First-principles data

bare W(110), surface W atom (bonded to 10 W, and to F of the adsorbate; 0.1 Å above the adsorbate-free surface's top heavy atom; one of 3 alike) beside intact adsorbed WF6, coverage 0.88 per nm² by r2SCAN+rVV10 (remark: at best metastable, as a reacted form is lower) → smallest bonded W–W distance 2.68 Å, upper end of the W–W bond-length range 3.20 Å, interatomic distance of the W-F bond (substrate to adsorbate) 2.10 Å